Calculated properties

When the [Cr(SO$_4$)$_2$(H$_2$O)$_4$]⁻ anion in water (octahedral, quartet, ligand bound by 2 sulfuryl O; ligand, in any protonation state: sulfate) is calculated with B3LYP-D4/C-PCM with no outer waters, the Cr–O(sulfuryl) bond length is 1.956 angstrom and the Cr–OH₂ distance is 2.019 angstrom.